RPBE gives Al at the coincidence heterointerface formed by Ta-terminated trigonal Ta2N(0001) and Cu(111) (one solute per 0.72 nm² of interface, lattice-matched at 13:9 surface cells with a 13.9° twist, mismatch strain of -1.2% and -1.2% taken up by Ta2N) (remark: the same calculation in r2SCAN missed its lab check; an idealized interface, with no sites tried inside the Ta2N; the conductor would break within itself first) a Rice-Wang change in cleavage work per impurity atom (negative when embrittling), impurity left on the Ta2N side of the cleaved interface of 0.68 eV.
LAK predicts that LaHg3 [P63/mmc] (geometry optimized at the r²SCAN level) has a product of bulk resistivity and electron mean free path for current along a, with constant mean free path of 15.6 ×10⁻¹⁶ Ω m², a ρ₀λ product along c (constant mean free path approximation) of 15.4 ×10⁻¹⁶ Ω m² and a product of bulk resistivity and electron mean free path ρ0λ (constant λ, conductivity averaged over directions) of 15.6 ×10⁻¹⁶ Ω m².
ωB97M-V//ωB97X-D3(BJ) predicts that gaseous YI3 (name: yttrium triiodide) has an I(5p) character of the hole left by vertical ionisation of 100 % and an rms radius of the hole orbital for vertical ionization of 3.1 Å.
r2SCAN-D4//ωB97X-D3(BJ) gives the gas-phase dissociative ionization e⁻ + ZrCp → Zr + Cp⁺ + 2 e⁻ (remark: not checked against measurements; a ground state's spin is unsure; an atom's spin-orbit lowering may be too small) a thermodynamic threshold energy at 0 K of 12.49 eV.
rev-vdW-DF2 predicts that the decomposition of adsorbed SiHOCH(CH2N(CH3)2)(CH3) to adsorbed 1-dimethylamino-2-propoxide and adsorbed SiH on Ni(111) (dmap: 1-dimethylamino-2-propoxide) (remark: this method missed its lab check) has an Ea from the adsorbed reactant of 0.95 eV.
CCSD(T)//ωB97X-D3(BJ) gives I atom loss from gaseous FeI(CO)2 to form Fe(CO)2 (remark: not checked against measurements; spin-contaminated) a BDE at 0 K of 2.80 eV.
DD-RSH-CAM predicts that Fe on Ti's site in anatase TiO2 [I41/amd] (remark: a charge may not be stable; this method missed its lab check on levels) has an E_ZPL (electron capture, initial charge 0) of 3.12 eV, an E_rel (e⁻ capture at q = 0) of 1.48 eV, an avg. phonon energy (e⁻ capture at q = 0) of 61 meV, a lower bound on the HR factor for electron capture at charge 0 of 24.4, a classical electron capture barrier for charge state 0 of 0.46 eV and a peak emission energy Eem for electron capture at charge 0 (if radiative) of 1.64 eV.
rev-vdW-DF2//r2SCAN+rVV10 gives the removal of one surface atom as CuF2(g) on bare Cu(110) following fluorine adsorption, 5.6 × 10¹⁴ cm⁻² F added (cell area 0.72 nm²) (remark: not checked against measurements; an upper bound) a minimum removal energy over the sites sampled, any ligands coming from the surface of 3.92 eV.
CCSD(T)//PBE0-D3(BJ) gives the gas-phase reaction InCp3 + H2O → InCp2(OH) + CpH (remark: not checked against measurements) a ΔH_rxn at 298 K of 21.8 kJ/mol.
RPBE//rev-vdW-DF2 gives the reaction Sc(CH3C(O)CHC(CH2)O)(acac)2* → Sc(acac)2* + CH3C(O)CHC(CH2)O* on Al/Sc-terminated Al3Sc(111) (acac: acetylacetonate) (remark: the top lies below the separated reactants or products) an Ea from the adsorbed reactant of -0.12 eV.
r2SCAN+rVV10 predicts that the polar Pca2₁ phase of Hf0.5Zr0.5O2 with 3.12 cat.% Sr and compensating vacancies on 1.56% of O sites ((111) film with εxx = εyy = -3% in the film plane, one quasirandom Zr16Hf15SrO63 supercell, monodomain, index 1 for the long axis, index 3 for the polarization direction relative to fluorite) (remark: not checked against measurements) has a stiffness coefficient C11 of 430 GPa, a stiffness coefficient C22 of 386 GPa, a stiffness coefficient C33 of 360 GPa, a stiffness coefficient C23 of 124 GPa, a stiffness coefficient C13 of 139 GPa and a stiffness coefficient C12 of 180 GPa.
HSE06 gives a Fe-for-Ge substitution (Fe_Ge) in alpha-quartz germania [P3121] a shortest Fe–O separation, defect charge +1 of 1.69 Å, a Fe dopant offset from the lattice site at q = +1 of 0.02 Å, a shortest Fe–O separation, defect charge 0 of 1.74 Å, a Fe dopant offset from the lattice site at q = 0 of 0.07 Å, a shortest Fe–O separation, defect charge -1 of 1.85 Å and a Fe dopant offset from the lattice site at q = -1 of 0.09 Å.
ωB97M-V//ωB97X-D3(BJ) predicts that gaseous LaCl2 (name: lanthanum dichloride) has a La 6s weight in the excess-electron MO of the relaxed anion of 70 %, a La 5d weight in the excess-electron MO of the relaxed anion of 21 %, a proportion of the added electron's orbital lying outside the occupied shells of the free atoms at the optimized anion geometry of 8 % and an rms radius of the added electron's orbital at the anion equilibrium geometry of 2.7 Å.
r2SCAN-D4//ωB97X-D3(BJ) predicts that gaseous GaBr2I (name: dibromoiodogallium) (remark: not checked against measurements; probably a little low, as the bonds to iodine come out too short) has a vertical EA of 0.90 eV and an anion vertical electron detachment energy (VEDE) of 3.15 eV.
B2GP-PLYP-D3(BJ)//ωB97X-D3(BJ) predicts that the gas-phase ion-pair formation e⁻ + SiCl2(PH3) → SiCl2⁻ + PH3⁺ + e⁻ (remark: not checked against measurements) has a thermodynamic threshold energy at 0 K of 8.89 eV.
r2SCAN+rVV10 gives Ce-substituted Pca2₁ Hf0.5Zr0.5O2, 18.8% of cation sites (fully relaxed at zero stress, one Hf13Zr13Ce6O64 special quasirandom structure, uniform switching path that exchanges the polar and spacer layers) a volume per cation site at the transition state of 34.90 Å3 and a theoretical band gap (at the transition state) of 2.4 eV.
PBE0-D3(BJ)/SMD//B3LYP-D4 gives the H3PO4 pathway for Si–O cleavage of the SiO_xN_y model cluster Si(NH2)2(OH)-OSiH3 in water (associative attack at 1 molar etchant, with 3 more water molecules included explicitly) (remark: this method missed its lab check) a ΔG of the reactant complex vs. separated reactants (25 °C) of -20.2 kJ/mol, a ΔG‡(TS1) relative to separated reactants (Si–O formation + 3 H transfers, 25 °C) of 0.1 kJ/mol, a G_rel of the 1st intermediate (adduct, T = 25 °C, referenced to separated reactants) of -35.5 kJ/mol, a ΔG(TS2, 2 H transfers) vs. separated reactants at 25 °C of -25.5 kJ/mol, a ΔG(IM2) relative to isolated reactants (adduct, T = 25 °C) of -63.6 kJ/mol and a G(TS3, Si-O forming) − G(separated reactants) at 25 °C of -30.2 kJ/mol.
RPBE//r2SCAN+rVV10 gives the reaction O-H* + Ta(NMe2)5 → O-Ta(NMe2)4* + HNMe2 (first ligand exchange) on amorphous HfO2 with 6.7 OH per nm² (1.19 nm² cell) (remark: r2SCAN+rVV10 missed its lab check on barriers; a barrierless path may exist; one patch of a glass that a learned potential made) an apparent activation energy (TS relative to the separated reactants) of 1.69 eV, an Eb,rev referenced to the adsorbed products of 0.43 eV and an Ea,overall incl. desorption (largest energy increase from any state to a later one) of 1.69 eV.
B2GP-PLYP-D3(BJ)//ωB97X-D3(BJ) predicts that the electron-attachment-induced cleavage of vapor-phase RuBr(CO)4 into neutral Ru(CO)4 and the atomic bromine anion (remark: not checked against measurements) has a thermodynamic threshold energy at 0 K of -1.02 eV.
r2SCAN predicts that 1/2[1-11](110) slip in niobium [Im-3m] (biaxially stretched by 2% in the plane) (remark: not checked against measurements) has an unstable stacking fault energy γ_usf with relaxation only normal to the slip plane of 730 mJ/m², a position of the unstable stacking fault as a fraction of the slip vector (normal relaxation only) of 0.5 and a theoretical shear strength from the maximum slope of the γ-surface slip path, with relaxation only perpendicular to the slip plane of 8.34 GPa.
r2SCAN+rVV10 gives the polar Pca2₁ phase of Hf0.5Zr0.5O2 with 6.25 cat.% Sr and compensating vacancies on 3.12% of O sites (σ = 0, Hf15Zr15Sr2O62 SQS (one configuration), monodomain, direction 1 = longest axis, direction 3 = +P defined from the fluorite structure) (remark: not checked against measurements) a stiffness coefficient C44 of 87 GPa, a stiffness coefficient C55 of 78 GPa and a stiffness coefficient C66 of 105 GPa.
r2SCAN on HSE06 geometries gives a Na-for-Ga substitution (Na_Ga) in beta-gallium(III) oxide (charge -1, spin 1/2, on the Ga site with 6 O at a mean 2.00 Å, about C1 symmetry, nucleus: Ga with 4 O at 1.81 to 1.90 Å, 1.9 Å from the atom with the most spin) an e²qQ/h for ⁶⁹Ga of 22.9 MHz and a Voronoi atomic spin population ρ of -0.006 electrons.
r2SCAN+rVV10 gives a free-standing (101) slab of polar orthorhombic (Pca21) Hf0.5Zr0.5O2 with 8 cation layers (c as the polar axis, Hf and Zr alternating plane by plane, each face of the 37 Å² slab cell carrying 3 × (NH instead of O)) (remark: not checked against measurements; it may have no barrier to the lower form; only metastable) a mean cation q_Bader (cation layer 7 from the +P face) of 2.62 e and a mean cation q_Bader (cation layer 8 from the +P face) of 2.47 e.
r2SCAN+rVV10 gives t-Hf0.5Zr0.5O2 (P42/nmc) (on a (101) polar-phase template at -1% epitaxial strain, in its own energetically favored orientation, one Hf16Zr16O64 quasirandom configuration) (remark: not checked against measurements) a shortest pseudocubic lattice parameter of 4.989 Å, a pseudocubic lattice parameter bpc, with apc ≤ bpc ≤ cpc of 5.080 Å and a largest pseudocubic lattice parameter of 5.199 Å.